Computed values

PBE gives Si$_3$CGe$_2$ [Imm2] a calculated band gap of 0.00 eV.
r²SCAN+rVV10 gives a neutral vacant S site in MoSSe [P$\bar{6}$m2] (24-atom cell, from the pure elements) a formation energy of 3.56 eV.
HSE06 gives a 2D sheet of gallium selenide (under +2% of biaxial strain in its plane) an electron affinity of 3.59 eV.
PET-MAD-S 1.6 (machine-learned potential) gives ordered Si$_{0.375}$Ge$_{0.625}$ [P$\bar{4}$3m] a transverse speed of sound in a polycrystal of 3.244 km/s and an elastic Debye temperature of 384.1 K.
PBE gives ordered CoGe$_{0.5}$Si$_{0.5}$(100) [P2$_1$] (9.1 Å film) a surface energy of 1.44 J/m².
LDA predicts that ZrCo$_6$Si$_2$Ge$_4$ [P$\bar{6}$m2] has an energy of mixing from ZrCo6Ge6 and ZrCo6Si6 in the P6/mmm structure of -1.741 meV/atom.
PBE predicts that InAlO$_3$ [R3c] (remark: without LO-TO splitting) has a highest zone-center phonon frequency of 658 cm⁻¹.
r²SCAN predicts that barium selenite(100) [P2$_1$/m] (8.9 Å film) (remark: doubtful: it includes the strain energy of another functional's geometry) has a surface energy of 0.58 J/m².